Calculated properties

1. Os6WNb (P-3m1): GGA-PBEsol near-Fermi-level density of states (DOS, window half-width ≈ 0.4 eV) 0.902 states/eV per atom